Compound; Space group; System; Functional; Formation energy [eV]
Ti2W3C2N3; P3m1; neutral W vacancy (site 2 of 3), 40-atom cell, from the pure elements; PBEsol; 4.2